Calculated properties

Formula; Symmetry; Case; Theory; Remark; Result
B1 MgO; -; gallium-hydrogen pair (Ga_Mg–Hᵢ), charge +1, spin 1/2, about C4v symmetry, nucleus: Ga with 1 H at 1.70 Å and 5 O at 1.85 to 2.12 Å, part of the defect, 1.7 Å from the atom with the most spin; HSE06; this charge is never the stable one; "nuclear quadrupole coupling constant (NQCC) of gallium-69 -50.4 MHz; η_EFG 0.00; spin density integrated over the atom's Voronoi cell 0.204 electrons; l = 0 projected spin population in the atom's PAW sphere 0.206 electrons; atomic p spin population ρ_p (PAW sphere) 0.098 electrons; integrated d spin density inside the atomic PAW sphere 0.012 electrons"
adsorbed MoCl₅ on bare Cu(100); -; associative (non-dissociative) adsorption at 0.99 nm⁻²; r²SCAN+rVV10; -; "Bader charge on the adsorbate (net, positive for electron loss) -1.25 e; ΔΦ 1.15 eV; absolute Hirshfeld spin moment of the adsorbate 2.67 Bohr magnetons"
monoclinic HfO₂; -; lutetium-vacancy pair (Lu_Hf–V_O), energetically preferred configuration in each charge state; r²SCAN; "the supercell may bias an open shell's anisotropy; not checked against measurements"; "rate of change of formation energy with (001) in-plane biaxial tensile strain at charge 0 -30 meV/%; ∂E_form/∂ε for [100] uniaxial loading with free lateral relaxation, tensile strain positive, charge 0 -24 meV/%"
Si–O bond cleavage in Si(OSiH₃)F₂-OSiH₃ (a cluster model of SiO₂) by H₃PO₄ in aqueous solution; -; 2 additional explicit H₂O, etchant at 1 mol L⁻¹, associative reaction path; B3LYP-D4/C-PCM; this method missed its lab check; ΔG(lower → upper point) at T = 25 °C using the barrier-determining pair from ωB97M-V 56.1 kJ/mol
amorphous Ga-Zn oxide (Ga:Zn = 1:2); -; "O atom (bonded to 1 Ga and 2 Zn; 3.48 Å from the defect) at an O vacancy (charge 0; the missing O was bonded to 1 Ga and 2 Zn; nearest metals Ga at 1.5 Å, Zn at 1.5 Å, Zn at 1.9 Å, Ga at 3.0 Å and Zn at 3.3 Å)"; r²SCAN; "such values missed their lab check; a learned potential made the glass; the sign means little, as η is near 1"; "¹⁷O NMR quadrupolar coupling parameter C_Q 4.47 MHz; quadrupolar asymmetry 0.91"
reaction Co(Me-amd)2* → Co(Me-amd)* + Me-amd* on Si-terminated CoSi2(111) precovered with 5.4 CH3 per nm²; -; 1.49 nm² cell, Me-amd: N,N'-dimethylacetamidinate; RPBE//rev-vdW-DF2; "the barrier may be far too high, as the path may not begin at the reactant's lowest pose; the surface itself rearranges; the barrier may be far too high, as the top wasn't joined to the reactant; no saddle, as the path falls straight to the products"; E_max(proposed path) − E(gas-phase reactant) 0.97 eV
amorphous In-Ga-Zn oxide (In:Ga:Zn = 1:2:1); -; "Ga atom (bonded to 4 O; 3.81 Å from the defect) at an O vacancy holding one H (charge -1; as H on metal; the missing O was bonded to 2 In, 1 Ga and 1 Zn; nearest metals Zn at 1.9 Å, In at 2.3 Å, In at 2.3 Å, Ga at 2.5 Å and In at 3.4 Å)"; r²SCAN; "not checked against measurements; a learned potential made the glass; it may ionize in a larger cell; metals trap two of the electrons, and in HSE06 such forms are almost never as stable as charge +1; without the cell's charged background, about 0.2 eV higher per unit of positive charge; with the core hole its sign may differ"; "initial-state contribution to the Ga 1s binding energy shift from the average over Ga atoms in the defect-free film -0.56 eV; Ga 1s BE shift (initial state only, same atom, defective minus pristine) -0.36 eV"
wurtzite GaN; -; boron-vacancy pair (B_Ga–V_N), charge +3, Cs symmetry, local vibrational mode: the 3rd highest of 9, mostly of atoms other than the defect's B; RPBE at r²SCAN's lattice; -; wave number within the harmonic approximation 821 cm-1
aqueous cleavage of the Si-B bond of SiF3-BH3⁻ (a cluster model of boron-doped silicon) by F⁻; -; 3 additional explicit H₂O, etchant at 1 mol L⁻¹, associative reaction path; DLPNO-CCSD(T)/CBS//B3LYP-D4 plus ωB97M-V/SMD solvation; "this method missed its lab check; continuum solvation is poor at so high a charge"; Gibbs free energy of the product complex relative to the separated reactants at 25 °C -70.2 kJ/mol
GaAs; F4̄3m, No. 216; Ga-core undissociated 60° dislocation with Te on the As site,, Burgers vector 1/2⟨110⟩, line along ⟨110⟩, glide plane (111), core structure: glide set, with a 5/7 ring and a single period, one defect per 16.0 Å of line; r²SCAN; "this method missed its lab check in Si; includes the potential of a charged line, which depends on the cell"; "segregation energy to the dislocation with E_F at VBM + 0.16 eV, sign chosen so that positive means attraction 0.33 eV; segregation energy to the dislocation with E_F at VBM + 0.72 eV, sign chosen so that positive means attraction 0.33 eV"
bilayer of GaSe-type GaInS2 (S-In-Ga-S from the bottom) on PtSe2 midway between AbC AccA and AbC BaaB stacking; -; stacking written from the bottom layer up, anion sites capitalized, lattice mismatch fully accommodated by strain; r²SCAN+rVV10; not checked against measurements; "energy relative to AbC AccA stacking 16.72 meV per unit cell; interlayer gap Δz between the interfacial atomic planes 3.201 Å; ΔV (top vacuum − bottom vacuum) 454.7 mV"
interstitial O near the interface of amorphous Al2O3 on amorphous In3GaZn2O8; -; 2.2 Å into the amorphous Al2O3 from interface 1, bonded to 1 Al + 1 In + 1 O at charge +2, bonded to 2 Al + 1 In at charge -2; HISS; "one site in one model; the glass itself may hold the carrier; the same calculation in HSE06 missed its lab check"; trap energy E_T − E_V for the +2/+1 transition, with respect to the a-In₃GaZn₂O₈ valence band 0.45 eV
amorphous In-Ga-Zn oxide (In:Ga:Zn = 1:3:2); -; O atom (bonded to 1 Ga and 3 Zn at 1.89 to 2.13 Å), defect-free, quenched sample 6; HSE06 on r²SCAN geometries; "such values missed their lab check; a learned potential made the glass; the sign means little, as η is near 1"; ¹⁷O NMR quadrupolar coupling parameter C_Q -2.85 MHz
isolated slab with 12 metal-atom layers built from bulk ferroelectric Pca21 ZrO₂ in the (101) orientation; -; polar axis: c, adsorbates: none, face labels: as-cut polarization; r²SCAN+rVV10; "not checked against measurements; the film left that phase as it relaxed, and what it became depends on the search"; "surface excess stress per side of the slab, parallel to the 5.06 Å cell axis (negative if compressive) -3.76 N/m; half the slab's total excess 2D stress perpendicular to the 5.06 Å lattice vector (tensile positive) 1.03 N/m"
the gas-phase protolysis Ru(CH2CHCH2)2(cod) + HI → Ru(CH2CHCH2)(cod)I + CH3CHCH2; -; cod: 1,5-cyclooctadiene; r²SCAN-D4//ωB97X-D3(BJ); the same calculation in ωB97M-V missed its lab check on activation energies; enthalpy of the singlet transition state for step 2 of 2 relative to the separated reactants at 298 K 28.1 kJ/mol
unsupported 6-cation-layer ZrO₂ (1̄11) slab cleaved from the monoclinic P21/c phase; -; p(2×1), clean surfaces, 2 Y on Zr sites plus 1 O vacancy per 89 Å², dopants one cation layer below the surface; r²SCAN on r²SCAN+rVV10 geometries; "the same calculation in r2SCAN+rVV10 missed its lab check; includes a move of the O vacancy to the surface"; dopant segregation energy E_seg referenced to the film's middle layers (negative when segregation is favoured) -0.298 eV per Y
SiO₂ on Si(001), model 3; -; Si dangling bond (backed by three Si, a centre of the Pb family) near the interface, 0.9 Å into the Si from interface 1, total charge 0, reaction: Si-H + H2O → Si-OH + H2; r²SCAN; "one path at one site in one model; not checked against measurements"; "saddle-point energy measured from the neutral passivated site and a gas-phase H₂O molecule at infinite separation 1.31 eV; energy of the final state with respect to the neutral passivated site alone and a free H₂O molecule -0.48 eV"
(100) silicon with a 2×1 dimer reconstruction and every dimer atom singly Cl-terminated; -; etch step ClF3(g) → ClF (near the surface, with no covalent bond to it) + F (held as an anion, near the surface but with no covalent bond to it) + F (on the site's own Si), with the surface's Si-Si parted (the first reaction of ClF3 near the Si-Si dimer bond of (*Si)2(*SiCl)SiCl), 1.18 nm² slab model; HSE06-D3(BJ)//r²SCAN+rVV10; "r2SCAN+rVV10 missed its lab check on barriers; a spin crossing wasn't calculated; another bond may react more easily; the path was followed in a higher electronic state"; "energy barrier from the adsorbed reactants to the transition state 0.40 eV; ΔE_TS vs. isolated reactants 0.34 eV; energy barrier for the reverse reaction 1.06 eV; overall energy barrier (largest rise from any state to a later one) 0.40 eV"
gas-phase protolysis Pt(CH3)2(cod) + CH3SH → Pt(CH3S)(CH3)(cod) + CH4; -; cod: 1,5-cyclooctadiene; ωB97M-V//ωB97X-D3(BJ); -; "Eckart tunnelling correction κ for the highest-energy TS at 100 °C 3.6; Eckart tunnelling correction κ for the highest-energy TS at 200 °C 2.1; Eckart tunnelling correction κ for the highest-energy TS at 300 °C 1.6; Eckart tunnelling correction κ for the highest-energy TS at 400 °C 1.4"
solution-phase reaction [TaO(OH)₄(H₂O)]⁻ + C₆H₆O₃ ⇌ [TaO(C₆H₅O₃)(OH)₃]⁻ + 2 H₂O in water; -; ligand, in any protonation state: maltolate; ωB97M-V/SMD//B3LYP-D4 with 12 explicit outer waters plus a DLPNO-CCSD(T) correction found without them; not checked against measurements, and ωB97M-V/SMD's mean absolute error on binding constants is 2.5 log units; decimal logarithm of the equilibrium constant K at 25 °C 8.9
InGaZnO4; -; recoiling O atom, layered, Ga/Zn-ordered structure, axes b < a < c, bonded to 3 In and 1 Zn, 182-atom cell at 0 K, kicked about 3° off [010], 43° from pointing at a bonded neighbour, on a line that passes 0.2 Å from the O atom 3.3 Å ahead; r²SCAN molecular dynamics; "not checked against measurements; may depend on the k-points and the cell's size"; E_stored (relaxed defects, E_PKA = 14.3 eV) 6.12 eV
first TS of aqueous Si–O bond scission in the low-k OSG cluster model Si(CH₃)(OH)₂–OSiH₃ by the HF₂⁻ anion; -; "6 further explicit waters, etchant at 1 mol/L, associative path; at this point: Si-F forms"; B3LYP-D4/C-PCM; -; "interatomic distance r(Si-O) for the bond to the departing group 1.672 Å; absolute value of the imaginary frequency 141 cm-1; r(Si–F, forming) 2.279 Å; angle between the forming bond and the leaving-group bond 171 °"
β-Ga₂O₃; C2/m, No. 12; calcium-silicon pair (Ca_Ga–Si_Ga), charge +1, spin 1/2, on the Ga site with 4 O at a mean 1.84 Å and the Ga site with 6 O at a mean 2.00 Å, about C1 symmetry, nucleus: O with 2 Ga at 1.91 to 2.06 Å and 1 Ca at 2.32 Å, with the most spin; r²SCAN on HSE06 geometries; in a test radical the isotropic part was over 25% off the all-electron value; "isotropic ¹⁷O hyperfine constant A_iso -90.4 MHz; anisotropic ¹⁷O hyperfine coupling constant b (A∥ = a + 2b) -109 MHz"
amorphous Si₃N₄ with NH₂ and NH surface densities of 4.3 and 4.3 nm⁻²; -; "etch step (*N)Si(OH)3 + H2O(g) → *NH + Si(OH)4(g) (H2O breaking the last Si-N back bond; once the site has reacted with 2 H2O), Si site with initial Si-O bond lengths of 1.62, 1.64 and 1.64 Å and Si-N of 1.75 Å, cleavage of the 1.75 Å bond, 1.16 nm² surface cell"; transition-state theory on RPBE//r²SCAN+rVV10; "r2SCAN+rVV10 missed its lab check on barriers; its edge-sharing tetrahedra may be unusually reactive; one patch of a glass that a learned potential made; one site of one small amorphous model; the surface is metastable, as it has a lower form"; log₁₀ of the surface reaction rate constant k (s⁻¹) from the adsorbed state at 25 °C -16.9
HfSSe/HfSe₂ heterobilayer, HfSSe top layer (Se-Hf-S from below) offset by 1/6 of the cell's long diagonal from AbC CbA stacking; -; AbC AcB at 1/3, sites lettered bottom first, anions capitalized, common strained lattice; r²SCAN+rVV10; not checked against measurements; "relative stacking energy (AbC AcB set to zero) 41.65 meV per unit cell; interlayer gap Δz between the interfacial atomic planes 3.499 Å; ΔV (top vacuum − bottom vacuum) 85.2 mV"
gaseous SiMe3(NC4H8); -; name: trimethyl(pyrrolidino)silane; G0W0@ωB97X-D3(BJ)//ωB97X-D3(BJ); -; "IE of occupied level 13, numbered from the top with degenerate levels merged 17.1 eV; IE of occupied level 14, numbered from the top with degenerate levels merged 19.1 eV; IE of occupied level 15, numbered from the top with degenerate levels merged 19.3 eV"
bare Ta(110); -; ordered monolayer of the alcohol C12H26O (R-OH → RO* + ½ H2, R = dodecyl), 4.35 molecules per nm², 1 per cell; optB88-vdW on rev-vdW-DF2 geometries; not checked against measurements; energy change per molecule on reaction of the gas with the uncoated surface (negative if energy is released) -3.54 eV
AlMo₃; Pm3̄n, No. 223; boron at an interstitial site (Bᵢ), lowest-energy site, B coordinated by 5 Mo and 2 Al, B from B₂H₆ with H₂ as by-product; RPBE on rescaled r²SCAN geometries; not checked against measurements; "E_sol (no ZPE) 2.44 eV; energy of solution corrected for zero-point vibrations using r2SCAN frequencies 2.12 eV"
Ge(110) slab with H atoms on the remaining surface sites; -; band of the bend of GeH bonded to three Ge (2 modes per cell) beside the reacting site before the step SiH2Cl2(g) → SiHCl2* + H* (at two bonded surface atoms (bare Ge and bare Ge)), A_cell = 1.4 nm²; rev-vdW-DF2; not checked against measurements; absolute IR intensity A per cell (E-field perpendicular to the surface) 1.6 km/mol
tetragonal polymorph of Hf₀.₅Zr₀.₅O₂ (P42/nmc) with 6.25% of its cation sites taken by Mg and 6.25% by W; -; fully relaxed, single Hf₁₄Zr₁₄Mg₂W₂O₆₄ SQS; HSE06; "not checked against measurements; the tetragonal cell is distorted, and is tetragonal only on average"; "smallest of the three pseudocubic lattice parameters 5.060 Å; second-longest pseudocubic lattice parameter 5.066 Å; max(a_pc, b_pc, c_pc) 5.265 Å"
second saddle point along the reaction path for Si–O bond rupture by H₃PO₄ in water-solvated Si(OSiH₃)F₂-OSiH₃ (cluster model for SiO₂); -; "3 further explicit waters, etchant at 1 mol/L, associative path; at this point: H transfer"; B3LYP-D4/C-PCM; -; "interatomic distance r(Si-O) for the bond to the departing group 1.642 Å; absolute value of the imaginary frequency 567 cm-1"
aqueous conversion of [Ni(C10H13N2O8)]⁻ (distorted octahedral, triplet, ligand bound by 2 amine N and 4 carboxyl O, protonated at carboxyl O) to [Ni(C10H13N2O8)(H2O)]⁻ (octahedral, triplet, ligand bound by 2 amine N and 3 carboxyl O, protonated at carboxyl O); -; "balanced by liquid water; ligand, in any protonation state: ethylenediaminetetraacetate"; PBE0-D3(BJ)/SMD//B3LYP-D4 with no outer waters; not checked against measurements; Gibbs energy change under standard-state conditions at 25 °C 3.6 kJ/mol